Calculated properties

With r2SCAN, we obtain for tetragonal Sc4Al2O in I4/mmm a cell volume per atom of 19.4 Å^3/atom.